DFT results

AlMe2Cl adsorbed on GaAs(100)-(2×2), ending in As dimers with one H each, coverage 0.78 per nm², intact by rev-vdW-DF2//r2SCAN+rVV10 (remark: not checked against measurements; counts from the monomer, though the vapour can be largely dimers) → binding energy to the surface (negative if bound) -0.97 eV
6-cation-layer free-standing (101̄0) slab of hexagonal wurtzite AlN (P63mc), 2 by 1 cell, each surface having taken up 2 HF for every 31 Å² by r2SCAN+rVV10 (remark: not checked against measurements) → surface stress along the 6.20 Å cell edge (tensile positive) -0.52 N/m, transverse surface stress (90° to the 6.20 Å cell axis, tensile > 0) -0.84 N/m, magnitude of the surface stress fxy (x along the 6.20 Å cell edge) 0.00 N/m